{"formula": "reaction O2* → 2 O* on Si-terminated Mo3Si(110) precovered with 17.0 O per nm²", "case": "1.35 nm² surface supercell", "xc": "harmonic transition-state theory on RPBE//rev-vdW-DF2", "remark": "the surface itself rearranges; the layer rearranges into a lower form than its reference; an adsorbed state may be short-lived; it may split as it lands; the layer has a lower arrangement that the search missed; counts from the reactant's rearranged layer; the search may have missed a lower arrangement of the layer; may include a further rebuilding of the surface", "log₁₀ of the forward rate constant kf (s⁻¹) at 200 °C": 6.5, "log₁₀ of the forward rate constant kf (s⁻¹) at 300 °C": 7.6, "log₁₀ of the forward rate constant kf (s⁻¹) at 400 °C": 8.4}
{"formula": "wurtzite AlN", "sg": "P63mc", "case": "Hf on Al's site next to Ti on Al's site, charge +1, spin 1/2, about Cs symmetry, nucleus: Al with 4 N at 1.87 to 1.90 Å, 3.17 Å from the atom with the most spin, mean of 2 alike", "xc": "DD-PBE0 on HSE06 geometries", "e²qQ/h of ²⁷Al [MHz]": 2.11, "Voronoi spin population of the atom [electrons]": 0.003}
{"formula": "α-Al₂O₃", "case": "Cl substitutional on O paired with a Ge substitutional on Al (Cl_O–Ge_Al), charge -1, spin 1/2, about C1 symmetry, nucleus: Cl with 3 Al at 2.12 to 2.22 Å and 1 Ge at 2.65 Å, part of the defect, 2.65 Å from the atom with the most spin", "xc": "r²SCAN on HSE06 geometries", "remark": "the sign means little, as η is near 1", "eQV_zz/h for ³⁵Cl [MHz]": 16.4}
{"formula": "AlZr", "sg": "Cmcm", "case": "Cl at a vacancy of Al near Al on Zr's site", "xc": "DFT (PBEsol)", "remark": "not checked against measurements; may depend on the cell's size", "formation energy relative to that of off-center Cl on Zr's site [eV]": -0.93}
{"formula": "Si", "case": "substitutional Bi dopant paired with a substitutional Sb dopant (Bi_Si–Sb_Si), total magnetization (μB): 0 for q = +2, 1 for q = +1", "xc": "HISS", "remark": "the pair isn't bound at some charges; from an extrapolated curve; such barriers missed their lab check, and real ones can be far lower", "Eb,p (classical, CC diagram, q = +1 before capture) [eV]": 1.71}
{"formula": "Al₃InP₄", "sg": "P4̄3m", "case": "Ti at an interstitial site (Tiᵢ), ordered alloy, under the most favorable growth conditions for the defect, Δμ_Ti = -1.89 eV relative to the elemental phase", "xc": "r²SCAN with HSE06 band edges", "remark": "a lower state may be missing; not checked against measurements", "E_f(q = +2, EF = E_VBM) [eV]": 1.12, "E_f(q = +1, EF = E_VBM) [eV]": 2.00, "E_f(q = 0, EF = E_VBM) [eV]": 4.40, "E_f(q = -1, EF = E_VBM) [eV]": 6.72, "defect formation enthalpy with the Fermi energy at midgap [eV]": 3.21}
{"formula": "adsorbed CH₃ on Me-amd-precovered (2.4 nm⁻²) Ru(101̄5)", "case": "1.69 nm² cell, Me-amd: N,N'-dimethylacetamidinate", "xc": "rev-vdW-DF2", "remark": "this method missed its lab check on clean surfaces", "adsorption energy E_ads (negative = bound) [eV]": -2.08}
{"formula": "TiZrPb₂O₆", "sg": "R3m", "case": "Pd substitutional on Ti (Pd_Ti), Δμi = 0 for all elements, relative to the elemental phases", "xc": "rev-vdW-DF2 with HSE06 band edges", "remark": "not checked against measurements", "defect formation enthalpy with the Fermi energy at midgap [eV]": 8.53, "stable charge state q at midgap EF [e]": 0.00}
{"formula": "hydroxylated anatase TiO2(001), with 4.7 terminal OH per nm²", "case": "F atom (bonded to Mo; F-Mo 1.84 Å; one of 2 alike) of intact adsorbed MoF6, coverage 0.78 per nm²", "xc": "r²SCAN on r²SCAN+rVV10 geometries", "remark": "the real surface's full reconstruction is left out; at best metastable, as a reacted form is lower; less sure, as electrons probably drifted into a level that the hole pulls down", "q_Bader(F) with the core hole (hole charge included) [e]": 0.06, "increase in the adsorbate's Bader electron population with the core hole (an overestimate of the charge transfer)": 0.36}
{"formula": "CHCNH₂ adsorbate on the Co/Si-terminated CoSi₂(110) facet", "xc": "RPBE//rev-vdW-DF2", "remark": "the same calculation in rev-vdW-DF2 missed its lab check", "adsorption energy E_ads (negative = bound) [eV]": -2.12, "ΔEf (vs. CH₄(g), NH₃(g), H₂(g)) [eV]": 3.14}
{"formula": "2H polytype of WSe₂ (P63/mmc) with bromine replacing 6.25% of the selenium (2.0×10²¹ dopant atoms per cm³)", "case": "layered bulk crystal, periodic neutral dopants, pristine r2SCAN+rVV10 cell, no SOC", "xc": "HSE06 on r²SCAN+rVV10 geometries", "remark": "this method missed its lab check; the band is ill-defined at some k-points; the mass is rough, as the band is strongly mixed; the sampled k-points may miss some valleys", "electron Drude effective mass [m_e]": 0.683, "intraband plasma frequency [eV]": 2.02}
{"formula": "ZrN", "sg": "Fm3̄m", "case": "boron trapped by the nitrogen vacancy, relative to the defect-free crystal, B adjacent to 6 Zr, B₂H₆ as B source and H₂ as by-product, pure N as reservoir for the removed N", "xc": "r²SCAN+rVV10 on rescaled r²SCAN geometries", "remark": "not checked against measurements", "E_sol (no ZPE) [eV]": 2.42, "solution energy with zero-point vibrational energy (ZPVE) evaluated at the r2SCAN level [eV]": 2.10}
{"formula": "Al(CH3CH(CH2)CH3)2(Me-amd) adsorbed on Al-terminated RuAl(100)", "case": "Me-amd: N,N'-dimethylacetamidinate", "xc": "rev-vdW-DF2", "remark": "this method missed its lab check on binding energies", "harmonic Gibbs free energy of adsorption at 10 Pa and 200 °C [eV]": -0.19, "harmonic Gibbs free energy of adsorption at 10 Pa and 300 °C [eV]": 0.16}
{"formula": "wurtzite GaN", "sg": "P63mc", "case": "Re on Ga's site, charge +3, spin 1/2, about Cs symmetry", "xc": "PBEsol on HSE06 geometries", "combined contribution of all gallium atoms to the net spin magnetisation [electrons]": 0.12, "combined contribution of all nitrogen atoms to the net spin magnetisation [electrons]": 0.30, "combined contribution of all rhenium atoms to the net spin magnetisation [electrons]": 0.57}
{"formula": "galena (PbS)", "sg": "Fm-3m", "case": "B on S's site", "xc": "HSE06 hybrid DFT", "remark": "spin-orbit coupling matters here, and is left out; a charge may not be stable; this method missed its lab check", "ε(3+/3-) − Ev [eV]": 0.51, "Ec − ε(3+/3-) [eV]": 0.29}
{"formula": "amorphous Si2N2O with 1.7 NH2, 3.4 OH and 3.4 NH per nm²", "case": "band of the bend of OH bonded to Si (mixed with the rock of NH2 bonded to Si; antisymmetric Si-N stretch of NH bonded to two Si; the 3rd highest in wavenumber of 3 such; one mode per cell), 1.2 nm² cell", "xc": "r²SCAN+rVV10", "remark": "not checked against measurements; one small patch, and a learned potential made the glass", "infrared intensity I⊥ (per cell, field perpendicular to the surface plane) [km/mol]": 13}